{"formula": "MgGeTi₂O₆", "sg": "R3, rhombohedral", "case": "V(O)[0] center (3-fold site), 40-atom cell, from the pure elements", "xc": "r2SCAN", "remark": "doubtful: it includes the strain energy of another functional's geometry", "formation energy [eV]": 4.99}
{"formula": "Ti-Mn-Be-Os compound Ti₈Mn₄Be₃Os", "sg": "Pm3̄m, cubic", "xc": "PET-OMat-S (machine-learned potential)", "bulk modulus [GPa]": 155}
{"formula": "Na3I2Br", "sg": "P-6m2", "xc": "PET-OMat-S (machine-learned potential)", "lowest optical phonon at the zone centre (negative if imaginary) [cm⁻¹]": 27.11}
{"formula": "Nb-Ni-In compound NbNi₂In", "sg": "P4/mmm, tetragonal", "xc": "PET-OMat-S (machine-learned potential)", "formation energy [eV per atom]": -0.13}
{"formula": "TaTiPN", "sg": "I4̄m2, tetragonal", "xc": "LDA", "remark": "doubtful: the cell and its end members may not have kept one structure", "energy of mixing from TaTiN2 and TaTiP2 in the P4/mmm structure [meV/atom]": 329.2}
{"formula": "TiTaSiGe", "sg": "Pmn2₁, orthorhombic", "case": "(100) face, 5.2 Å film", "xc": "PBE", "density of states within about 0.2 eV of the Fermi level [states/eV per atom]": 0.902}
{"formula": "GeSiN₂O", "sg": "P2₁, monoclinic", "case": "(001) face, 4.8 Å film", "xc": "MACE-MPA-0 (machine-learned potential)", "surface energy [J/m²]": 1.36}
{"formula": "zinc-blende SnC", "sg": "F-43m", "xc": "PBEsol", "lattice constant a [Å]": 5.032}
{"formula": "calcium hydride fluoride", "sg": "F4̄3m, cubic", "case": "(110) face, 11.5 Å film", "xc": "PBEsol", "surface energy [J/m²]": 0.60}
{"formula": "hafnium titanium molybdenum silicide HfTiMo₂Si₄", "sg": "Pm, monoclinic", "case": "Hf(Ti)[0] center, 32-atom cell", "xc": "r2SCAN", "remark": "doubtful: the cells may differ in a second way, such as a distortion that only some of them made, so their differences needn't come from the stated change", "largest shift of a host atom [Å]": 0.271}
{"formula": "Mg₃Zn₂CdS₃Se₃", "sg": "P31m, trigonal", "xc": "r2SCAN+D3(BJ)-ATM", "bulk modulus [GPa]": 61}
{"formula": "Ir-Co-Al compound IrCoAl₂", "sg": "Fm3̄m, cubic", "case": "(110) face, 8.3 Å film", "xc": "LDA", "remark": "doubtful: it includes the strain energy of another functional's geometry", "surface energy [J/m²]": 2.55}
{"formula": "NaCl-type potassium iodide", "case": "(001) face, 18.0 Å film", "xc": "PBE", "ionization potential [eV]": 5.73, "measured": "KI (Fm-3m): ionisation energy 7.3 eV (photoemission threshold)"}
{"formula": "GaAlAs2", "sg": "P3m1", "case": "(11-20) surface, 8.0 Å film", "xc": "PBE+D4", "remark": "doubtful: it includes the strain energy of another functional's geometry", "surface energy [J/m²]": 0.81}
{"formula": "Te5S3", "sg": "Pm-3m", "xc": "SevenNet-l3i5 (machine-learned potential)", "elastic constant C11 [GPa]": 65.46, "elastic constant C12 [GPa]": 80.00, "elastic constant C44 [GPa]": 5.05, "highest zone-centre vibration of the computed cell [cm⁻¹]": 149.0}
{"formula": "FeB-type HfSi", "sg": "Pnma", "case": "(100) surface, 3.5 Å film", "xc": "PET-MAD-S 1.6 (machine-learned potential)", "surface energy [J/m²]": 2.58}